DFT results

a free-standing (111) film of 3 cation layers cut from monoclinic (P21/c) ZrO2, with 4 × (O replaced by 2 F) on each face per 49 Å² cell
functional: HSE06 on r2SCAN+rVV10 geometries
remark: not checked against measurements
surface energy (mean of both faces, relative to the crystal and free HF and H2O at 0 K): -0.76 J/m²
energy relative to the bulk monoclinic (P21/c) phase and free HF and H2O at 0 K: -391.2 meV per cation
energy change from the bare film (per O replaced by 2 F, taking up HF and giving off H2O, negative if favorable): -1.533 eV
magnitude of the difference between its faces' vacuum levels: 0.00 eV
change in ionisation energy from the bare film (from the bulk band edge, mean of both faces): 2.54 eV

substrate-free HfO2 film 6 cation layers thick, cut parallel to the (010) plane of the monoclinic P21/c crystal, at -3% biaxial strain, bare
functional: LDA on r2SCAN+rVV10 geometries
remark: not checked against measurements
surface energy (mean of both faces, relative to the equally strained crystal): 1.73 J/m²
energy relative to the bulk monoclinic (P21/c) phase without strain: 470.9 meV per cation
energy of the equally strained crystal that it was cut from relative to the bulk monoclinic (P21/c) phase without strain: 25.3 meV per cation
magnitude of the difference between its faces' vacuum levels: 0.00 eV